First-principles data

Crystal	Case	Method	Carbon-13 contact hyperfine coupling [MHz]	¹³C anisotropic hyperfine parameter b (A∥ = a + 2b) [MHz]	Voronoi spin population of the atom [electrons]	s-orbital spin population in the atom's PAW sphere [electrons]	p-projected spin magnetization within the atom's PAW sphere [electrons]
4H-SiC	C(Si)–V(Si) pair, 4H polytype, charge -1, spin 3/2, on the hexagonal site of Si and the quasi-cubic site of Si, about Cs symmetry, nucleus: C with 3 Si at 1.82 to 1.84 Å, 3.41 Å from the atom with the most spin, mean of 2 alike	HSE06	42.4	16.4	0.567	0.027	0.284